Calculated properties

ThCu$_2$P$_2$ (P$\bar{3}$m1, No. 164), temperature: 300
functional: r2SCAN
lattice thermal conductivity in its best direction at 300 K by the Boltzmann equation in r2SCAN: 10.75 W/(m K)
mean lattice thermal conductivity with one isotope of each element at 300 K by the Boltzmann equation in r2SCAN: 9.08 W/(m K)
share of the heat-carrying phonons' scattering that is by four-phonon collisions at 300 K by the Boltzmann equation in r2SCAN: 34 %
free path beyond which half of the heat is carried at 300 K by the Boltzmann equation in r2SCAN: 43.7 nm

CaMg2Sb2 (P-3m1), temperature: 300, grain: 50
functional: r2SCAN
lattice thermal conductivity in its best direction at 300 K by the Boltzmann equation in r2SCAN: 5.56 W/(m K)
mean lattice thermal conductivity with one isotope of each element at 300 K by the Boltzmann equation in r2SCAN: 5.37 W/(m K)
share of the heat-carrying phonons' scattering that is by four-phonon collisions at 300 K by the Boltzmann equation in r2SCAN: 7 %
free path beyond which half of the heat is carried at 300 K by the Boltzmann equation in r2SCAN: 43.9 nm
share of the lattice thermal conductivity in r2SCAN at 300 K that is left in grains of 50 nm: 51 %

spinel MgRh$_2$O$_4$, temperature: 300
functional: r2SCAN
lattice thermal conductivity in its best direction at 300 K by the Boltzmann equation in r2SCAN: 55.94 W/(m K)
lattice thermal conductivity in its worst direction at 300 K by the Boltzmann equation in r2SCAN: 55.94 W/(m K)
ratio of the best direction's lattice thermal conductivity to the worst's at 300 K by the Boltzmann equation in r2SCAN: 1.00
mean lattice thermal conductivity with one isotope of each element at 300 K by the Boltzmann equation in r2SCAN: 56.23 W/(m K)
mean width of the phonons, as a share of their frequency, at 300 K by the Boltzmann equation in r2SCAN: 0.5 %
share of the lattice thermal conductivity that is tunnelling between modes at 300 K by the Boltzmann equation in r2SCAN: 1 %

BaB$_2$S$_4$ (I422, No. 97), temperature: 300
functional: r2SCAN
lattice thermal conductivity in its best direction at 300 K by the Boltzmann equation in r2SCAN: 20.48 W/(m K)
mean lattice thermal conductivity with one isotope of each element at 300 K by the Boltzmann equation in r2SCAN: 9.18 W/(m K)
share of the heat-carrying phonons' scattering that is by four-phonon collisions at 300 K by the Boltzmann equation in r2SCAN: 7 %
free path beyond which half of the heat is carried at 300 K by the Boltzmann equation in r2SCAN: 20.8 nm

Tl$_2$TeO$_4$ (C2/c, No. 15), temperature: 300
functional: r2SCAN
lattice thermal conductivity in its best direction at 300 K by the Boltzmann equation in r2SCAN: 1.61 W/(m K)
lattice thermal conductivity in its worst direction at 300 K by the Boltzmann equation in r2SCAN: 0.62 W/(m K)
ratio of the best direction's lattice thermal conductivity to the worst's at 300 K by the Boltzmann equation in r2SCAN: 2.61
mean lattice thermal conductivity with one isotope of each element at 300 K by the Boltzmann equation in r2SCAN: 1.06 W/(m K)
mean width of the phonons, as a share of their frequency, in r2SCAN at 300 K: 3.9 %
share of the lattice thermal conductivity that is tunnelling between modes in r2SCAN at 300 K: 17 %

LiYZnN2 (P3m1), temperature: 300
functional: r2SCAN
lattice thermal conductivity in its best direction at 300 K by the Boltzmann equation in r2SCAN: 10.00 W/(m K)
mean lattice thermal conductivity with one isotope of each element at 300 K by the Boltzmann equation in r2SCAN: 10.26 W/(m K)
share of the heat-carrying phonons' scattering that is by four-phonon collisions at 300 K by the Boltzmann equation in r2SCAN: 9 %
free path beyond which half of the heat is carried at 300 K by the Boltzmann equation in r2SCAN: 37.4 nm

PbGa$_2$S$_4$ (Cccm, No. 66), temperature: 300
functional: r2SCAN
lattice thermal conductivity in its best direction at 300 K by the Boltzmann equation in r2SCAN: 2.01 W/(m K)
lattice thermal conductivity in r2SCAN at 300 K in the worst direction: 0.47 W/(m K)
ratio of the lattice thermal conductivity in r2SCAN at 300 K in the best direction to that in the worst: 4.3
mean lattice thermal conductivity with one isotope of each element at 300 K by the Boltzmann equation in r2SCAN: 1.02 W/(m K)
mean width of the phonons, as a share of their frequency, in r2SCAN at 300 K: 5.1 %
share of the lattice thermal conductivity that is tunnelling between modes at 300 K by the Boltzmann equation in r2SCAN: 18 %

scheelite-type CaZnF$_4$, temperature: 300
functional: r2SCAN
lattice thermal conductivity in its best direction at 300 K by the Boltzmann equation in r2SCAN: 2.21 W/(m K)
lattice thermal conductivity in r2SCAN at 300 K in the worst direction: 1.60 W/(m K)
ratio of the lattice thermal conductivity in r2SCAN at 300 K in the best direction to that in the worst: 1.4
mean lattice thermal conductivity with one isotope of each element at 300 K by the Boltzmann equation in r2SCAN: 2.01 W/(m K)
mean width of the phonons, as a share of their frequency, at 300 K by the Boltzmann equation in r2SCAN: 6.2 %
free path beyond which half of the heat is carried at 300 K by the Boltzmann equation in r2SCAN: 2.7 nm

NaTa(BO$_3$)$_2$ (P$\bar{3}$1c, No. 163), temperature: 300
functional: r2SCAN
lattice thermal conductivity in its best direction at 300 K by the Boltzmann equation in r2SCAN: 6.89 W/(m K)
lattice thermal conductivity in r2SCAN at 300 K in the worst direction: 1.94 W/(m K)
ratio of the lattice thermal conductivity in r2SCAN at 300 K in the best direction to that in the worst: 3.5
mean lattice thermal conductivity with one isotope of each element at 300 K by the Boltzmann equation in r2SCAN: 5.26 W/(m K)
mean width of the phonons, as a share of their frequency, in r2SCAN at 300 K: 2.5 %
share of the lattice thermal conductivity that is tunnelling between modes at 300 K by the Boltzmann equation in r2SCAN: 6 %

Al2O3 (Pbcn), temperature: 300
functional: r2SCAN
lattice thermal conductivity in its best direction at 300 K by the Boltzmann equation in r2SCAN: 23.41 W/(m K)
mean width of the phonons, as a share of their frequency, in r2SCAN at 300 K: 0.9 %
share of the heat-carrying phonons' scattering that is by four-phonon collisions at 300 K by the Boltzmann equation in r2SCAN: 3 %
free path beyond which half of the heat is carried at 300 K by the Boltzmann equation in r2SCAN: 30.4 nm

Cs$_2$NaPO$_4$ (P2$_1$/m, No. 11), temperature: 300
functional: r2SCAN
lattice thermal conductivity in its best direction at 300 K by the Boltzmann equation in r2SCAN: 1.10 W/(m K)
lattice thermal conductivity in its worst direction at 300 K by the Boltzmann equation in r2SCAN: 0.87 W/(m K)
ratio of the best direction's lattice thermal conductivity to the worst's at 300 K by the Boltzmann equation in r2SCAN: 1.28
mean lattice thermal conductivity with one isotope of each element at 300 K by the Boltzmann equation in r2SCAN: 1.01 W/(m K)
mean width of the phonons, as a share of their frequency, at 300 K by the Boltzmann equation in r2SCAN: 5.0 %
share of the lattice thermal conductivity that is tunnelling between modes at 300 K by the Boltzmann equation in r2SCAN: 18 %

KCaBi (Pnma, No. 62), temperature: 300
functional: r2SCAN
lattice thermal conductivity in its best direction at 300 K by the Boltzmann equation in r2SCAN: 1.73 W/(m K)
lattice thermal conductivity in its worst direction at 300 K by the Boltzmann equation in r2SCAN: 1.03 W/(m K)
ratio of the best direction's lattice thermal conductivity to the worst's at 300 K by the Boltzmann equation in r2SCAN: 1.69
mean lattice thermal conductivity with one isotope of each element at 300 K by the Boltzmann equation in r2SCAN: 1.39 W/(m K)
mean width of the phonons, as a share of their frequency, at 300 K by the Boltzmann equation in r2SCAN: 1.9 %
free path beyond which half of the heat is carried at 300 K by the Boltzmann equation in r2SCAN: 38.1 nm